Q: What does r2SCAN+rVV10 give for tetragonal intermetallic Th<sub>2</sub>Bi (space group I4/mmm)?
A: The E<sub>f</sub> is -0.51 eV per atom.

Q: What does HSE06 give for tetragonal silver chloride (AgCl<sub>2</sub>) (space group P4<sub>2</sub>/m)?
A: The E<sub>f</sub> is -0.35 eV per atom.